DFT results

Crystal & Symmetry & Theory & Result \\
\hline
Pt2Ni6V & C2/m, No. 12 & r2SCAN & ρλ along the worst axis 13.2 ×10⁻¹⁶ Ω m²; current spin polarization 13 % \\
IrZrBa & P4/nmm, No. 129 & r2SCAN & ρλ along the worst axis 24.3 ×10⁻¹⁶ Ω m² \\
InCuTi3 & C2/m, No. 12 & r2SCAN & ρλ along the worst axis 49.7 ×10⁻¹⁶ Ω m² \\
Li2Mg2RhPdZn2 & P-4m2 & r2SCAN & ρλ along the worst axis 11.3 ×10⁻¹⁶ Ω m² \\